Computed values

MgZn7O8 in Fm-3m by optB88-vdW (remark: doubtful: it includes the strain energy of another functional's geometry) -> mixing energy relative to ZnO and MgO in the Fm3̄m structure -1.029 meV/atom
cubic Mg₃ZnO₄ in #221 by PBEsol -> mixing energy relative to ZnO and MgO in the Fm3̄m structure -5.593 meV/atom